Computed values

Within rev-vdW-DF2, MoF₆ adsorbed on Si-terminated tetragonal MoSi₂(112) precovered with 3.2 N(CH₃)₂ per nm² (cell cross-section 1.24 nm^2) is found to have a shortest interfacial F–Si bond, adsorbate F to surface Si of 1.72 angstrom and a longest Mo–F bond in the adsorbed species of 2.33 angstrom.